Simulation summary

With Vashishta (force field), we obtain for high quartz (silica) an energy relative to the C2221 structure of -1.94 meV/atom.